Computed values

Compound & Symmetry & Theory & Remark & Formation energy from the elements [eV atom⁻¹] \\
\hline
Cl$_{2}$INa & C2/c & DFT-LDA & doubtful: it includes the strain energy of another functional's geometry & -1.2 \\